A slab model of the (112̄0) surface of CTa₂ (about 8 Å thick, with niobium in place of the outermost tantalum) was studied in LDA, where its mean density of states in a window of roughly ±0.2 eV centred on EF equals 0.618 states/eV per atom.